an O-vacancy–2H complex near the interface of an Al2O3 overlayer on Al0.25Ga0.75N(0001) (0.8 Å into the amorphous Al2O3 from interface 1, the Ga face, (0001), of Al0.25Ga0.75N against Al2O3) was studied in TASK (remark: one site in one model; a metastable level in HSE06; the passivant doesn't stay bonded at the defect; includes a wider rearrangement of the stack; its depth differs with its charge; the same calculation in HSE06 missed its lab check), where its thermodynamic charge-state transition energy (+4/+3) from the valence band top of Al0.25Ga0.75N equals 2.10 eV and its thermodynamic charge-state transition energy (+3/+2) from the valence band top of Al0.25Ga0.75N equals 0.00 eV.
An ordered monolayer of the amine C8H19N (R-NH2 → RNH2*, R = octyl) on bare tetragonal SrTiO3(001), SrO-ended (3.3 molecules per nm², 1 per cell) was studied in rev-vdW-DF2, where its number of gauche defects in the tails equals 0 per cell, its mean number of adsorbate–substrate bonds equals 2 per molecule and its average length of the bonds between the molecule's nitrogen and surface strontium equals 2.98 angstrom.
Within DFT (r2SCAN), Si on As's site next to interstitial H in cubic BAs in F-43m (charge 0, Cs symmetry, local vibrational mode: the 4th highest of 9) is found to have a squared amplitude of the normalized mass-weighted eigenvector on a B atom 2.00 Å from the defect Si of 0.29, a greater of the fractional contributions to the mode kinetic energy from the 2 B neighbours 1.98 Å away from the Si of the defect of 0.24, a lower of the kinetic energy distribution (KED) fractions for the 2 boron atoms 1.98 Å from the defect's silicon of 0.22 and a kinetic energy distribution (KED) fraction for the Si atom in the defect of 0.17.
A surface Ti atom (bonded to 5 N, and to Cl of the adsorbate; level with the adsorbate-free surface's top heavy atom; one of 2 alike) beside intact adsorbed SOCl2 on clean TiN(100) (coverage 0.86 per nm²) was studied in RPBE ΔSCF on r2SCAN+rVV10 geometries (remark: its lab check passed, but had no case like this; partly dissociated, with a bond stretched by over 18%; its calibration, in a metal, may not carry over; at best metastable, as a reacted form is lower), where its Ti 2p3/2 core-level binding energy (CLBE, Fermi-level reference, aligned to one measured peak) equals 454.99 eV.
the aqueous cleavage of the Si-O bond of Si(CH=CH2)(CH3)2-OSiH3 (a cluster model of a silylated oxide or low-k film) by water (3 further explicit waters, in pure water, direct path with no adduct) was studied in ωB97M-V/C-PCM//B3LYP-D4 (remark: this method missed its lab check; the change with temperature is unreliable), where its log10 of the Eyring rate constant per bond (s⁻¹) in pure water at 80 °C equals -11.3 and its log10 of the Eyring rate constant per bond (s⁻¹) in pure water at 160 °C equals -8.6.
The B(C)-H(i) associate in diamond (carbon) (net spin 1 μB at charge -1 and 0 μB at charge -2) was studied in DFT (r2SCAN) (remark: the pair isn't bound at some charges; one charge would lose its carrier to a band; such barriers missed their lab check, and real ones can be far lower), where its electron capture barrier E_b (classical, CCD, initial charge state q = -1) equals 0.07 eV and its Marcus barrier for electron capture in charge state -1 equals 0.07 eV.
aqueous-phase [Ge(H2PO4)(OH)(H2O)] (trigonal pyramidal, singlet, ligand bound by 1 phosphoryl O, protonated at phosphoryl O ×2; ligand, in any protonation state: phosphate) was studied in B3LYP-D4/C-PCM with 12 explicit outer waters, where its mean coordination bond length ⟨Ge–O(phosphoryl)⟩ equals 1.944 angstrom, its mean Ge–OH bond distance equals 1.861 angstrom, its mean Ge–O(aqua) distance equals 2.135 angstrom, its total number of HBs donated to the outer solvating waters equals 4 and its number of solute–outer water hydrogen bonds with the solute as acceptor equals 5.
Within ωB97M-V/C-PCM//B3LYP-D4, the aqueous cleavage of the Si-O bond of Si(OH)2-O in the ring Si(OH)2O(SiH2O)4 (a cluster model of SiO2) by HF with H3PO4 (3 further explicit waters, etchant at 1 mol/L, its parts already together, associative path) (remark: this method missed its lab check) is found to have a complexation free energy at 25 °C (reactant complex minus separated reactants) of 10.0 kJ/mol, a Gibbs free energy difference ΔG at 25 °C of transition state 1 (Si-F formation accompanied by H transfer) with respect to the sum of the isolated reactants of 46.9 kJ/mol, a Gibbs energy change from the separated reactants to the first intermediate (adduct) at 25 °C of 29.6 kJ/mol, a relative Gibbs energy of the adduct INT2 (25 °C, separated reactants as zero) of 30.5 kJ/mol, a free energy at 25 °C of the third activated complex (cleavage of the Si-O bond) with the separated reactants taken as zero of 34.4 kJ/mol and a relative Gibbs energy of the post-reaction complex (25 °C, separated reactants as zero) of 13.5 kJ/mol.
Within r2SCAN+rVV10, Hf0.75Zr0.25O2:Al (Pca2₁, 6.25% cation-site substitution, 1.56% of O sites vacant for charge balance) (stress-free, one quasi-random Hf23Zr7Al2O63 cell, uniform polarization reversal with oxygen crossing the cation planes, through Pbcm) is found to have a mean anion displacement relative to the cations of 0.749 angstrom and a mean effective charge of an anion over its switching displacement of -2.02 e.
Mg dissolved in hexagonal zirconium boride (ZrB2) in P6/mmm (rich limits set by the pure elements or spontaneous vacancies, ignoring other compounds) was studied in RPBE on r2SCAN geometries (remark: the same calculation in r2SCAN missed its lab check; may not be converged with the cell's size; this route is in doubt), where its Zr-rich equilibrium activation enthalpy of diffusion via V_Zr, with its most stable site as the zero of energy equals 10.38 eV and its equilibrium activation energy Q for diffusion via Zr vacancies in the B-rich limit, measured from its lowest-energy site equals 7.39 eV.
wurtzite GaN co-doped with Mg (16.7% of cation sites) and Ti (16.7% of cation sites) ((0001) film at -2% biaxial strain, one quasi-random Ga32Mg8Ti8N48 cell, uniform polarization reversal through the layered hexagonal structure) was studied in r2SCAN+rVV10, where its mean anion displacement relative to the cations equals 1.324 angstrom and its mean effective charge of an anion over its switching displacement equals -2.92 e.
Within RPBE//r2SCAN+rVV10, the etch step (*N)(*O)2Si(NH2) + HF(g) + NH3(g) → (*O)2SiF(NH2) + *NH + NH3(g) (HF breaking the Si-N back bond, with NH3 as the proton's relay) on amorphous Si2N2O terminated with 1.7 NH2, 3.4 OH and 3.4 NH groups per nm² (at the Si that starts bonded to O at 1.63, O at 1.64, N at 1.71 and N at 1.72 Å, whose 1.72 Å bond breaks, 1.18 nm² cell) (remark: not checked against measurements; its edge-sharing tetrahedra may be unusually reactive; one patch of a glass that a learned potential made; one site of one small amorphous model; the surface is metastable, as it has a lower form) is found to have a ΔE (separated reactants → separated products) of -0.03 eV, an E(adsorbed products) − E(separated reactants) of -0.45 eV and an energy required to desorb the volatile reaction product of 0.41 eV.
An O atom (neighbours In at 2.08 Å (which has 6 O), In at 2.12 Å (5 O), In at 2.22 Å (6 O)) in low-density amorphous InGaZnO4 (5.53 g/cm³) (defect-free, quenched sample 5, 1 eV broadening, energy scale calibrated to ZnO's measured peak) was studied in r2SCAN with a full core hole (remark: not checked against measurements; a learned potential made the glass), where its X-ray absorption cross-section σ at O K-edge peak 1 of 3 equals 1.15 Mb, its O K-edge XANES peak height (absolute cross section, 2nd of 3 peaks) equals 0.78 Mb and its O K-edge NEXAFS cross section at the 3rd of 3 maxima equals 0.45 Mb.
Within r2SCAN on HSE06 geometries, the Mg(Ga)-V(As) associate in gallium monoarsenide (GaAs) (charge +1, spin 1/2, about C3v symmetry, nucleus: Mg with 3 As at 2.55 to 2.56 Å, part of the defect, 4.09 Å from the atom with the most spin) (remark: this charge is never the stable one; not fully relaxed; the isotropic part lacks core polarization) is found to have an isotropic HFCC of magnesium-25 of -4.13 MHz and a ²⁵Mg axial hyperfine parameter b (A∥ = a + 2b) of -1.22 MHz.
The reaction Ge-Se + NH3 → Ge-NH2 + H-Se of one molecule with one Ge-Se bond in amorphous GeSe (at one 2.4 Å bond picked as typical, with the attacked Ge bonded to 2 Se and 2 Ge, and the leaving Se to 2 Ge at an angle of 94° to the bond, at the transition state) was studied in r2SCAN+rVV10 (remark: a learned potential made the glass; other bonds change too; a higher saddle may lie on the way), where its imaginary frequency (rest of the glass fixed) equals 454 1/cm, its Ge–Se distance (attacked atom to leaving atom) equals 4.18 angstrom, its Ge–N distance (attacked atom to the molecule's N) equals 1.86 angstrom, its distance d(N–H) between the molecule's N and the H being transferred equals 1.96 angstrom and its r(leaving Se···transferred H) equals 1.49 angstrom.
The Mg(i) defect in α-dibismuth triselenide was studied in DD-RSH-CAM (remark: a further charge may be stable; a lower state may be missing; this method missed its lab check), where its highest stable charge state equals 2 e and its lowest charge state that is stable equals 0.00 e.